crystal & symmetry & functional & lowest optical phonon at the zone centre (negative if imaginary) [cm⁻¹] \\
\hline
tetragonal HgZn3Se4 & P-4m2, #115 & BLYP & 22.07 \\